formula	symmetry	functional	result	measured
ordered MgTe₀.₂₅Se₀.₅S₀.₂₅	No. 115	vdW-DF3-opt2	density ρ 3.18 g/cm³; energy above the lowest-energy combination of other phases 44 meV per atom	-
Bi₁₅Mg₃₂VO₇₂	No. 143	DFT-r2SCAN	density ρ 6.21 g/cm³; energy above the lowest-energy combination of other phases 6 meV per atom; cohesive energy 4.57 eV/atom	-
PtAu₅	No. 12	DFT-r2SCAN	density ρ 19.09 g/cm³; energy above the lowest-energy combination of other phases 11 meV per atom; cohesive energy 3.79 eV/atom; DOS at E_F 0.31 per eV per atom	-
InGa2AlO6	C2/c	DFT-r2SCAN	density ρ 5.69 g/cm³; energy above the lowest-energy combination of other phases 38 meV per atom; cohesive energy 5.17 eV/atom	-
Co₁₆Ru₄₇Zn	No. 8	DFT-r2SCAN	density ρ 11.70 g/cm³; energy above the lowest-energy combination of other phases 133 meV per atom; cohesive energy 5.70 eV/atom; DOS at E_F 0.93 per eV per atom	-
LaZn8Ti7F48	R-3	r²SCAN0	density ρ 3.69 g/cm³; energy above the lowest-energy combination of other phases 57 meV per atom	-
CsMg₄P₃	No. 123	r²SCAN+rVV10	density ρ 2.70 g/cm³; energy above the lowest-energy combination of other phases -1 meV per atom; cohesive energy 3.15 eV/atom	-
olivine-type Ca₂SnS₄	-	r²SCAN+rVV10	density ρ 2.94 g/cm³; energy above the lowest-energy combination of other phases 22 meV per atom; cohesive energy 4.51 eV/atom	density 2.9256 g/cm³ (orthorhombic, calculated from X-ray cell)
Nb3N2	Immm	DFT-HSE06	density ρ 8.38 g/cm³; energy above the lowest-energy combination of other phases 107 meV per atom	-
Nd2MgSe4	Fd-3m	r²SCAN+rVV10	density ρ 4.98 g/cm³; energy above the lowest-energy combination of other phases 92 meV per atom	-
Hf₅CuPb₃	No. 193	DFT-r2SCAN	density ρ 13.77 g/cm³; energy above the lowest-energy combination of other phases -13 meV per atom; cohesive energy 5.08 eV/atom; DOS at E_F 0.68 per eV per atom	-
CoPd₆Cu	No. 225	DFT-r2SCAN	density ρ 11.12 g/cm³; energy above the lowest-energy combination of other phases 30 meV per atom; cohesive energy 4.17 eV/atom; DOS at E_F 1.13 per eV per atom	-
Sr₂₃Ca₈CuO₃₂	No. 47	r²SCAN0	density ρ 4.73 g/cm³; energy above the lowest-energy combination of other phases 67 meV per atom	-
Ti₃PdZn₂	No. 99	DFT-r2SCAN	density ρ 6.82 g/cm³; energy above the lowest-energy combination of other phases 25 meV per atom; cohesive energy 3.86 eV/atom; DOS at E_F 0.52 per eV per atom	-
Fe6Ge2Si	P-62m	DFT-r2SCAN	density ρ 7.72 g/cm³; energy above the lowest-energy combination of other phases 53 meV per atom; cohesive energy 4.57 eV/atom; DOS at E_F 0.33 per eV per atom	-
Y₂ZnAl₃	No. 69	DFT-r2SCAN	density ρ 4.30 g/cm³; energy above the lowest-energy combination of other phases 14 meV per atom; cohesive energy 3.95 eV/atom; DOS at E_F 0.44 per eV per atom	-